Computed values

Within PBE, ScGaO3 in #148 is found to have a net magnetic moment μ of 0.0 μB/atom.

Within r2SCAN+rVV10, CsAgI2 in #140 is found to have a net magnetic moment μ of 0.0 μB/atom.

K2Ca3Ge8 in #166 was studied in r²SCAN, where its net magnetic moment μ equals 0.0 μB/atom.

Within r²SCAN, Cs2AuF5 in #12 is found to have a net magnetic moment μ of 0.0 μB/atom.

Within r²SCAN, NbGa4 in #8 is found to have a net magnetic moment μ of 0.0 μB/atom.

LiClO4 in Pnma was studied in r²SCAN, where its net magnetic moment μ equals 0.0 μB/atom.

CsPdF3 in Pm-3m was studied in r²SCAN, where its net magnetic moment μ equals 0.0 μB/atom.

Sr2OsO5 in #12 was studied in r²SCAN, where its net magnetic moment μ equals 0.0 μB/atom.

BaZnSbP in P4/nmm was studied in r²SCAN, where its net magnetic moment μ equals 0.0 μB/atom.

Within r²SCAN, rhombohedral CsGeBr3 is found to have a net magnetic moment μ of 0.0 μB/atom.

UIrGe in P-62m was studied in r²SCAN (remark: the magnetic order is undecided), where its net magnetic moment μ equals 0.0 μB/atom.

tetragonal Cu3SnS4 was studied in PBE, where its net magnetic moment μ equals 0.0 μB/atom.

K4CaU3O12 in #229 was studied in r²SCAN, where its net magnetic moment μ equals 0.0 μB/atom.

Within r2SCAN+rVV10, SrY2Te4 in P2/m is found to have a net magnetic moment μ of 0.0 μB/atom.

Within r²SCAN, Rb2AuBr in #123 is found to have a net magnetic moment μ of 0.0 μB/atom.

LiGa2BrCl6 in #5 was studied in r2SCAN+rVV10, where its net magnetic moment μ equals 0.0 μB/atom.